First-principles data

1. triniobium aluminide (Nb3Al) (space group No. 223), freestanding (110) thin film (t = 0.64 nm), 7 atomic layers, both faces Nb-terminated and cut 0.92 Å above the next Al layer, 300 K, current along [1-10]: PBEsol + non-self-consistent spin-orbit coupling on rescaled r²SCAN geometries (remark: not checked against measurements) G_ball/W (ΔE_F = -0.2 eV) 5.58 G₀/nm, G_ball/W (ΔE_F = -0.1 eV) 4.34 G₀/nm, G_ball/W (ΔE_F = +0.1 eV) 3.28 G₀/nm, G_ball/W (ΔE_F = +0.2 eV) 3.74 G₀/nm
2. Ru2Al3 intermetallic (space group No. 139), freestanding (101) thin film (t = 0.66 nm), 11 atomic layers, both faces Al-terminated and cut 0.58 Å above the next Al layer, 300 K, current along [1-1-1]: RPBE on rescaled r²SCAN geometries (remark: not checked against measurements) ballistic conductance divided by width (G_b/W) 3.22 G₀/nm, ballistic conductance per unit area 0.372 ×10¹⁵ S/m², conductance per unit cross section relative to bulk in the ballistic limit 1.16, electrical conductivity normalized to the bulk value for the same constant relaxation time 1.02
3. cobalt (Co) (space group No. 194), freestanding (0001) thin film (t = 3.96 nm), 20 atomic layers, 300 K, current along [1-100]: RPBE on rescaled PBEsol geometries (remark: not checked against measurements) ballistic conductance divided by width (G_b/W) 54.0 G₀/nm, ballistic conductance per unit area 1.03 ×10¹⁵ S/m², conductance per unit cross section relative to bulk in the ballistic limit 0.996, electrical conductivity normalized to the bulk value for the same constant relaxation time 1.00, majority-spin ballistic conductance fraction G_maj/(G_maj + G_min) 44 %
4. Al2Sc intermetallic (space group No. 227), freestanding (100) thin film (t = 1.83 nm), 19 atomic layers, both faces Al-terminated, 300 K, current along the more conductive in-plane <110> axis: PBEsol on rescaled r²SCAN geometries (remark: not checked against measurements) ballistic conductance divided by width (G_b/W) 8.66 G₀/nm, ballistic conductance per unit area 0.369 ×10¹⁵ S/m², conductance per unit cross section relative to bulk in the ballistic limit 0.677, electrical conductivity normalized to the bulk value for the same constant relaxation time 0.473
5. tantalum disilicide (TaSi2) (space group No. 180), freestanding (10-10) thin film (t = 1.61 nm), 23 atomic layers, both faces Si-terminated and cut 0.66 Å above the next Si layer, 300 K, current along [0001]: PBEsol + non-self-consistent spin-orbit coupling on rescaled r²SCAN geometries (remark: not checked against measurements) ballistic conductance divided by width (G_b/W) 5.50 G₀/nm, ballistic conductance per unit area 0.265 ×10¹⁵ S/m², conductance per unit cross section relative to bulk in the ballistic limit 0.787, electrical conductivity normalized to the bulk value for the same constant relaxation time 0.262
6. diplatinum silicide (Pt2Si) (space group No. 139), freestanding (112) thin film (t = 0.81 nm), 4 atomic layers, 300 K, current along [1-10]: PBEsol + non-self-consistent spin-orbit coupling on rescaled r²SCAN geometries (remark: not checked against measurements) ballistic conductance divided by width (G_b/W) 5.06 G₀/nm, ballistic conductance per unit area 0.483 ×10¹⁵ S/m², conductance per unit cross section relative to bulk in the ballistic limit 0.937, electrical conductivity normalized to the bulk value for the same constant relaxation time 0.596
7. ruthenium monosilicide (RuSi) (space group No. 221), freestanding (110) thin film (t = 1.86 nm), 9 atomic layers, 300 K, current along [001]: RPBE on rescaled r²SCAN geometries (remark: not checked against measurements) ballistic conductance divided by width (G_b/W) 16.2 G₀/nm, ballistic conductance per unit area 0.669 ×10¹⁵ S/m², conductance per unit cross section relative to bulk in the ballistic limit 1.51, electrical conductivity normalized to the bulk value for the same constant relaxation time 1.06
8. titanium disilicide (TiSi2) (space group No. 70), freestanding (111) thin film (t = 1.24 nm), with a the shortest axis and c the longest, 20 atomic layers, both faces Si-terminated and cut 0.28 Å above the next Si layer, with 4.4 Cl atoms/nm² adsorbed in an ordered layer on the top face, 300 K, current along [10-1]: RPBE on rescaled r²SCAN geometries (remark: not checked against measurements) G_ball/W (ΔE_F = -0.2 eV) 6.30 G₀/nm, G_ball/W (ΔE_F = -0.1 eV) 6.03 G₀/nm, G_ball/W (ΔE_F = +0.1 eV) 5.76 G₀/nm, G_ball/W (ΔE_F = +0.2 eV) 5.67 G₀/nm